YSc₂AlN₄ (Cmmm), biaxially strained by +1.2% in the (010) plane
functional: DFT-r2SCAN
mean atomic volume: 11.6 A^3/atom